MS-PBEl run on ordered PdSe0.5Te1.25S0.25 (P1) (remark: doubtful: it includes the strain energy of another functional's geometry) finished: alloy formation enthalpy from the P21 parent compounds Pd2SeS3 and Pd2SeTe3 = 30.24 meV per atom